First-principles data

EV93 predicts that Hg2Zn2SeTe3 [P3m1] (remark: doubtful: the gap is so narrow that the bands may be crossed or inverted) has a calculated min. direct gap of 0.022 eV. r²SCAN+rVV10 gives the (0 1 0) facet of MnCoY$_{2}$O$_{6}$ [P2$_{1}$/c] (d$_{slab}$ = 11.1 Å) a calculated energy band gap of 0.54 eV. HSE03 gives the (110) surface of Co2Pt2NiAl [P4mm] (5.7 Å film) a calculated energy band gap of 0.00 eV. PBEsol+DMFT gives WNb$_{2}$TaTe$_{8}$ [Imm2] a largest lasting magnetic moment of any d shell in the paramagnetic regime of 0.256 μ_B, a largest unscreened (instantaneous) d-shell local moment of 1.760 μ_B and a mass enhancement m*/m of 1.104. Experiment gives bulk Pd (Fm-3m) a band gap of 0 eV (a metal, no gap). HISS gives the (311) surface of Pd [Fm-3m] (10.5 Å film) a calculated energy band gap of 0.00 eV. r²SCAN+D3(BJ)-ATM predicts that a neutral Hf vacancy in Hf2WIrO8 [Cmmm] (24-atom cell, from the pure elements) has a formation enthalpy of 8.93 eV. DFT (r2SCAN) gives the (1 1 0) facet of RhTa$_{5}$ [P4/mmm] (d$_{slab}$ = 9.2 Å) a γ$_{surf}$ of 2.64 J/m^2. HSE12s gives V$_{2}$CGe [R3m] a density of states within about 0.2 eV of the Fermi energy of 0.410 states/eV per atom and a Fermi-surface average of v$_{F}$ of 2.817 10⁵ m/s. HISS predicts that a (110)-cut slab of InSb (roughly 8 Å in thickness, outermost Sb sites occupied by P) (remark: doubtful: this k-mesh is coarse for a metal) has a work function φ of 5.15 eV. hybrid DFT (HSE06) gives Li$_{2}$GeS$_{3}$ [Imm2] a strong-absorption edge at α = 10 × 10⁴ cm⁻¹ of 4.359 eV, a reflectivity at 589 nm of 15.85 %, a n at 589 nm of 2.323, an imaginary refractive index (589 nm) of 0.000, a n at 193 nm of 2.453 and an imaginary refractive index (193 nm) of 1.164. DFT (r2SCAN) predicts that a V$_{\mathrm{Sr}}$[0] center (13-fold site) in BiAu$_{3}$Sr$_{2}$ [Fmmm] (36-atom supercell) has a density of states within about 0.4 eV of the Fermi energy of 0.241 states/eV per atom. hybrid DFT (HSE06) predicts that a Cl$_{\mathrm{Ge}}$ center in antifluorite Mg$_{2}$Ge [Fm-3m] (sublattice concentration 1/16) has a ΔE$_{sub}$ of 0.58 eV. DFT (r2SCAN) gives Ir substituting for Co (site 1 of 2) in Co2NiCuAl4 [Pmm2] (1 in 8) a density of states within about 0.4 eV of the Fermi energy of 0.365 states/eV per atom. PET-OMAD-S+D3(BJ) (machine-learned potential) gives AlGaBaSeS$_{3}$ [Aem2] a cell volume per atom of 24.5 Å³ per atom. DFT (r2SCAN) gives a W$_{\mathrm{Nb}}$ center in Nb$_{4}$O$_{5}$ [P4$_{2}$/nmc] (sublattice concentration 1/16) an a of 6.645 Å, a c-axis length of 4.810 Å, an average nearest-neighbor distance at the 5-coordinate dopant site of 2.115 Å and a relative change in volume per atom of -0.491 %. DFT (LDA) gives the (1 0 0) facet of CuHfSi$_{2}$ [P4/nmm] (d$_{slab}$ = 9.1 Å) a work function φ of 4.71 eV. TM predicts that V$_{2}$Se [P4/nmm] (remark: doubtful: it includes the strain energy of another functional's geometry) has a heat of formation of -0.51 eV/atom. hybrid DFT (HSE06) predicts that the (0 1 0) facet of CdTe [Pbca] (d$_{slab}$ = 18.4 Å) has a γ$_{surf}$ of 0.15 J/m^2. DFT (r2SCAN) gives the (0001) facet of Sn$_{2}$AuPd$_{3}$Sb$_{6}$ [R-3] (d$_{slab}$ = 7.5 Å) a mean nearest-neighbour (NN) spacing of 2.684 Å, a film thickness measured between the outermost atomic centers of 6.337 Å and a minimum nearest-neighbour distance of 2.633 Å. DFT (r2SCAN) gives the (001) surface of ScRu4Sn6 [I-42m] (9.8 Å film) a work function φ of 4.79 eV. DFT (r2SCAN) predicts that N substituting for O (site 3 of 4) in Rb4CuSi2O7 [P-1] (1 in 14) has a ΔE$_{sub}$ of 5.41 eV. v2-sregTM predicts that As substituting for Te (next to 3 Hf) in a sheet of Hf2TiSe2Te4 (1 in 12) has a work function φ of 5.31 eV. vdW-DF2 gives CrInSr$_{3}$O$_{6}$ [R-3c] (remark: not the ground state) a largest local magnetic moment (spin contribution) of 2.631 μ_B. MS-B86bl predicts that the (0 0 1) facet of ZrMgSb [I4/mmm] (d$_{slab}$ = 14.7 Å) has a calculated energy band gap of 0.00 eV. hybrid DFT (HSE06) gives Ga$_{6}$Ti$_{10}$C [P-31m] a density of states within about 0.4 eV of the Fermi energy of 0.596 states/eV per atom, a modulus of rigidity (Hill average) of 87.81 GPa, a VRH-averaged elastic modulus E of 216.9 GPa, an elastic constant C$_{11}$ of 265.6 GPa, an elastic constant C$_{12}$ of 88.59 GPa and an elastic constant C$_{13}$ of 76.39 GPa. r²SCAN+rVV10 gives AuCsF$_{6}$ [R-3m] a cell volume per atom of 17.7 Å³ per atom. rVV10 predicts that CoIrZr$_{2}$ [Cmcm] (remark: doubtful: it includes the strain energy of another functional's geometry) has a heat of formation of -0.60 eV/atom. DFT (r2SCAN) predicts that the (110) surface of AuZn4Ga [P4/mmm] (9.7 Å film) has a mean nearest-neighbour (NN) spacing of 2.587 Å, a film thickness measured between the outermost atomic centers of 7.567 Å and a minimum nearest-neighbour distance of 2.561 Å. DFT (r2SCAN) predicts that a neutral Sb-on-In antisite in In2Al2AsSb3 [P-4m2] (32-atom cell) has an avg. 1NN radial relaxation around the defect (+ outward, − inward) of 0.135 Å and a largest displacement of a host atom of 0.157 Å. hybrid DFT (HSE06) predicts that Zn$_{5}$HgSe$_{2}$Te$_{4}$ [P3] has a calculated largest gap near E$_{F}$ of 1.427 eV and a calculated energy gap between occupied and unoccupied states of 1.427 eV. MACE-MPA-0 (machine-learned potential) predicts that Sc$_{4}$Te$_{4}$Se [C2/m] has a heat of formation of -1.33 eV/atom. HSE03 gives SnHgSr [P6$_{3}$mc] a calculated energy band gap of 0.00 eV.